{"formula": "bare Ag(111)", "case": "reaction NH3 → NH2* + H* (dissociative adsorption), 1.15 nm² cell", "xc": "RPBE//r²SCAN+rVV10", "remark": "not checked against measurements", "pre-reaction adsorption energy, negative when bound [eV]": -0.08, "E(product) − E(separated reactants) [eV]": 1.62, "E_rxn at the most stable site found (product vs. separated reactants) [eV]": 1.47}
{"formula": "Si3N4 (amorphous, surface NH2: 4.3 nm⁻², surface NH: 4.3 nm⁻²)", "case": "etch step (*N)Si(OH)3 + H2O(g) → *NH + Si(OH)4(g) (H2O breaking the last Si-N back bond; once the site has reacted with 2 H2O), at the Si that starts bonded to O at 1.62, O at 1.64, O at 1.64 and N at 1.75 Å, whose 1.75 Å bond breaks, 1.16 nm² cell", "xc": "HSE06-D3(BJ)//r²SCAN+rVV10", "remark": "not checked against measurements; one patch of a glass that a learned potential made; one site of one small amorphous model; the surface is metastable, as it has a lower form", "initial-state adsorption energy E_ad (negative for binding) [eV]": -0.58}
{"formula": "fluorine-terminated rutile SnO2(110) at 9.3 F nm⁻²", "case": "ligand transfer F* + TiCl4 → Cl* + TiFCl3, which hands Cl to a top Sn atom (originally bonded to 5 O and 1 F), 1.29 nm² cell", "xc": "RPBE//r²SCAN+rVV10", "remark": "not checked against measurements; sensitive to the slab's thickness", "binding energy of the reactant on the surface before reaction (negative if bound) [eV]": 0.54, "ΔE (separated reactants → separated products) [eV]": -0.33, "reaction energy before product desorption, relative to the separated reactants [eV]": 0.21, "energy of the desorbed gaseous product relative to its adsorbed state [eV]": -0.54}
{"formula": "otherwise hydrogen-terminated diamond(110)", "case": "reaction SiH2(g) → SiH2* (addition to dangling bonds; the Si atom bridges the two sites) at two bonded surface atoms (bare C and bare C), 1.07 nm² cell", "xc": "RPBE//r²SCAN+rVV10", "remark": "not checked against measurements; a structure isn't fully relaxed; one of the step's bonds has already formed", "pre-reaction adsorption energy, negative when bound [eV]": -1.43}
{"formula": "adsorbate-free Ta(110)", "case": "reaction SiH3(NiPr2) → SiH3* + NiPr2* (dissociative adsorption), 1.23 nm² cell", "xc": "RPBE//r²SCAN+rVV10", "remark": "not checked against measurements", "pre-reaction adsorption energy, negative when bound [eV]": -0.81, "E_rxn at the most stable site found (product vs. separated reactants) [eV]": -1.15}
{"formula": "LaF3 (0001)", "case": "ligand transfer F* + AlCl(CH3)2 → Cl* + AlF(CH3)2, which hands Cl to a top La atom (originally bonded to 9 F; already with 1 Cl in place of as many F), 1.33 nm² cell", "xc": "RPBE//r²SCAN+rVV10", "remark": "not checked against measurements", "binding energy of the reactant on the surface before reaction (negative if bound) [eV]": -0.62}
{"formula": "Ge(100)-(2×1), with one I on each dimer atom", "case": "etch step (*Ge)2(*GeI)GeI + H2O(g) → (*Ge)2(*GeI)Ge(OH) + HI(g) (H2O replacing I), 1.28 nm² cell", "xc": "HSE06-D3(BJ)//r²SCAN+rVV10 with a ωB97M-V cluster correction", "remark": "not checked against measurements", "initial-state adsorption energy E_ad (negative for binding) [eV]": -0.31, "ΔE_rxn with reactants and products at infinite separation [eV]": 0.83, "energy of the adsorbed products relative to the separated reactants [eV]": 0.46, "energy required to desorb the volatile reaction product [eV]": 0.37}
{"formula": "fluorinated α-Al2O3(0001), θ(F) = 15.3 nm⁻²", "case": "ligand transfer F* + Al(C2H5)3 → C2H5* + AlF(C2H5)2, which hands C2H5 to a top Al atom (originally bonded to 3 O and 3 F), 1.37 nm² cell", "xc": "HSE06-D3(BJ)//r²SCAN+rVV10", "remark": "not checked against measurements", "binding energy of the reactant on the surface before reaction (negative if bound) [eV]": -0.69, "energy of reaction from isolated reactants to desorbed products, with the surface in its most stable structure found [eV]": 0.91}
{"formula": "hydroxylated monoclinic-phase HfO2 (-111), OH site density 2.3 per nm² terminal plus 2.3 per nm² bridging", "case": "reaction O-H* + Cu(acac)2 → O-Cu(acac)* + Hacac (first ligand exchange), 1.31 nm² cell", "xc": "rev-vdW-DF2//r²SCAN+rVV10", "remark": "not checked against measurements", "pre-reaction adsorption energy, negative when bound [eV]": -1.85, "energy of the separated products relative to the separated reactants [eV]": -0.18, "ΔE_rxn from the separated reactants to the separated products, at the most favourable site found [eV]": -0.48, "reaction energy ΔE, separated reactants → adsorbed products (before desorption) [eV]": -0.86, "energy needed to release the adsorbed product into the gas phase [eV]": 0.68}
{"formula": "amorphous SiO2 with a surface concentration of 1.4 free –OH sites/nm²", "case": "etch step (*O)SiF3 + HF(g) → *OH + SiF4(g) (HF breaking the last Si-O back bond, with a neighbouring group of the surface as the proton's relay; once the site has reacted with 2 HF), at the Si that starts bonded to F at 1.56, F at 1.57, F at 1.58 and O at 1.59 Å, whose 1.59 Å bond breaks, 1.45 nm² cell", "xc": "HSE06-D3(BJ)//r²SCAN+rVV10", "remark": "not checked against measurements; one patch of a glass that a learned potential made; one site of one small amorphous model; the surface is metastable, as it has a lower form", "initial-state adsorption energy E_ad (negative for binding) [eV]": -0.43, "ΔE_rxn with reactants and products at infinite separation [eV]": 0.11, "energy of the adsorbed products relative to the separated reactants [eV]": -0.40, "energy required to desorb the volatile reaction product [eV]": 0.52}
{"formula": "α-AlF3(01-12) decorated with a single added AlF3 unit", "case": "ligand transfer F* + AlCl3 → Cl* + AlFCl2, which hands Cl to the added Al atom (originally bonded to 5 F), 1.92 nm² cell", "xc": "r²SCAN+rVV10", "remark": "not checked against measurements", "binding energy of the reactant on the surface before reaction (negative if bound) [eV]": -2.54, "ΔE (separated reactants → separated products) [eV]": 0.08, "reaction energy before product desorption, relative to the separated reactants [eV]": -1.53, "energy of the desorbed gaseous product relative to its adsorbed state [eV]": 1.61}
{"formula": "otherwise H-saturated 3C-SiC(001)-2×1 slab", "case": "reaction SiF4(g) → SiF3* + F* (dissociative adsorption) at the two atoms of one dimer (bare Si and bare Si), 1.52 nm² cell", "xc": "HSE06-D3(BJ)//r²SCAN+rVV10", "remark": "not checked against measurements", "pre-reaction adsorption energy, negative when bound [eV]": -0.37, "E(product) − E(separated reactants) [eV]": -3.02}
{"formula": "bare AlAs(001)-c(4×4)β", "case": "reaction Al(CH3)3(g) → Al(CH3)2* + CH3* (dissociative adsorption) at the two atoms of one dimer (bare As and bare As), the dimer is the middle one of its block, 1.28 nm² cell", "xc": "HSE06-D3(BJ)//r²SCAN+rVV10", "remark": "not checked against measurements", "reactant E_ad (negative for exothermic adsorption) [eV]": -0.81, "E(product) − E(separated reactants) [eV]": -1.45}
{"formula": "clean InP(111)A-(2×2) surface", "case": "reaction AsH2C(CH3)3(g) → AsHC(CH3)3* + H* (dissociative adsorption; AsHC(CH3)3 goes to the In atom and H to the P atom) at two bonded surface atoms (bare In and bare P), 1.80 nm² cell", "xc": "HSE06-D3(BJ)//r²SCAN+rVV10", "remark": "not checked against measurements", "pre-reaction adsorption energy, negative when bound [eV]": -0.89, "E(product) − E(separated reactants) [eV]": -1.14}
{"formula": "clean InAs(110) surface", "case": "etch step *InCl + HCl(g) → *InCl-Cl + H (on 1 As), where Cl is shared with In (HCl splitting its H-Cl bond; once the site has reacted with 1 HCl), 1.57 nm² cell", "xc": "r²SCAN+rVV10", "remark": "not checked against measurements", "initial-state adsorption energy E_ad (negative for binding) [eV]": -0.75, "energy change on forming the product from the separated reactants [eV]": -0.47}
{"formula": "clean MgO(100)", "case": "reaction ZnEt2 → ZnEt* + Et* (dissociative adsorption), 1.41 nm² cell", "xc": "ωB97M-V//r²SCAN+rVV10", "remark": "not checked against measurements", "pre-reaction adsorption energy, negative when bound [eV]": -0.90}
{"formula": "LiF (100)", "case": "ligand transfer F* + TaCl5 → Cl* + TaFCl4, which hands Cl to a top Li atom (originally bonded to 5 F), 1.18 nm² cell", "xc": "r²SCAN+rVV10", "remark": "not checked against measurements", "binding energy of the reactant on the surface before reaction (negative if bound) [eV]": -1.40, "ΔE (separated reactants → separated products) [eV]": -0.02, "reaction energy before product desorption, relative to the separated reactants [eV]": -1.19, "energy of the desorbed gaseous product relative to its adsorbed state [eV]": 1.18}
{"formula": "GaF3(01-12) at its fivefold site", "case": "ligand transfer F* + SiCl3(CH3) → Cl* + SiFCl2(CH3), which hands Cl to a top Ga atom (originally bonded to 5 F), 2.01 nm² cell", "xc": "HSE06-D3(BJ)//r²SCAN+rVV10", "remark": "not checked against measurements", "binding energy of the reactant on the surface before reaction (negative if bound) [eV]": -0.80, "reaction energy before product desorption, relative to the separated reactants [eV]": -1.25}
{"formula": "SrF2 (111)", "case": "ligand transfer F* + Sn(acac)2 → acac* + SnF(acac), which hands acac to a top Sr atom (originally bonded to 7 F), 1.29 nm² cell", "xc": "HSE06-D3(BJ)//r²SCAN+rVV10", "remark": "not checked against measurements", "binding energy of the reactant on the surface before reaction (negative if bound) [eV]": -1.37, "ΔE (separated reactants → separated products) [eV]": 0.10}
{"formula": "Si0.5Ge0.5(100) fully covered by OH–Si–Ge–H dimers, with the adsorbates on alternating sides of the row", "case": "etch step (*Ge)2(*GeH)Si(OH) + HCl(g) → (*Ge)(*GeH)SiCl(OH) + *GeH (HCl breaking the Si-Ge back bond), at the Si that starts bonded to O at 1.66, Ge at 2.38, Ge at 2.39 and Ge at 2.46 Å, whose 2.39 Å bond breaks, 1.22 nm² cell", "xc": "r²SCAN+rVV10", "remark": "not checked against measurements; one random arrangement of the alloy", "initial-state adsorption energy E_ad (negative for binding) [eV]": -0.50, "energy change on forming the product from the separated reactants [eV]": -0.48}
{"formula": "Si(111), with one Br on each top Si atom", "case": "etch step (*Si)3SiBr + H2O(g) → (*Si)2SiBr(OH) + *SiH (H2O breaking the Si-Si back bond), 1.15 nm² cell", "xc": "r²SCAN+rVV10", "remark": "not checked against measurements", "initial-state adsorption energy E_ad (negative for binding) [eV]": -0.17}
{"formula": "otherwise clean GaAs(111)A-2×2", "case": "reaction H2(g) + Cl* → H* + HCl(g) (exchange with a surface group; the molecule's H atom bonds to the surface group's Cl atom, and the rest of the molecule stays on the surface) at a surface Ga atom, a neighbouring As bears H, 1.66 nm² cell", "xc": "HSE06-D3(BJ)//r²SCAN+rVV10", "remark": "not checked against measurements", "pre-reaction adsorption energy, negative when bound [eV]": -0.11, "energy of the separated products relative to the separated reactants [eV]": 1.19, "reaction energy ΔE, separated reactants → adsorbed products (before desorption) [eV]": 0.79, "energy needed to release the adsorbed product into the gas phase [eV]": 0.40}
{"formula": "clean zincblende ZnS(110)", "case": "etch step CH2F2(g) → CH2F (on 1 S) + F (on 1 Zn) (CH2F2 breaking its C-F bond), 1.22 nm² cell", "xc": "ωB97M-V//r²SCAN+rVV10", "remark": "not checked against measurements", "binding energy of the reactant on the surface before reaction (negative if bound) [eV]": -0.41, "energy of the product relative to the separated reactants [eV]": 0.14}
{"formula": "amorphous AlOF model", "case": "ligand transfer F* + SiCl(CH3)3 → Cl* + SiF(CH3)3, which hands Cl to a top Al atom (originally bonded to 4 F and 2 O), 1.39 nm² cell", "xc": "rev-vdW-DF2//r²SCAN+rVV10", "remark": "not checked against measurements; one site of one small amorphous model; the starting site has a lower form", "binding energy of the reactant on the surface before reaction (negative if bound) [eV]": -0.56, "ΔE (separated reactants → separated products) [eV]": -0.04, "reaction energy before product desorption, relative to the separated reactants [eV]": -1.15, "energy of the desorbed gaseous product relative to its adsorbed state [eV]": 1.12}
{"formula": "clean AlN (10-10)", "case": "reaction Ga(C2H5)3(g) → Ga(C2H5)2* + C2H5* (dissociative adsorption; Ga(C2H5)2 goes to the N atom and C2H5 to the Al atom) at two top atoms that face each other across a trough (bare Al and bare N), 1.23 nm² cell", "xc": "r²SCAN+rVV10", "remark": "not checked against measurements", "pre-reaction adsorption energy, negative when bound [eV]": -2.64, "E(product) − E(separated reactants) [eV]": -2.36}
{"formula": "otherwise uncovered (11-20) surface of InN", "case": "reaction H2O(g) + CH3* → OH* + CH4(g) (exchange with a surface group; the molecule's H atom bonds to the surface group's C atom, and the rest of the molecule stays on the surface) at a surface In atom, a neighbouring N bears H, 1.40 nm² cell", "xc": "HSE06-D3(BJ)//r²SCAN+rVV10", "remark": "not checked against measurements", "pre-reaction adsorption energy, negative when bound [eV]": -1.33, "energy of the separated products relative to the separated reactants [eV]": -0.03}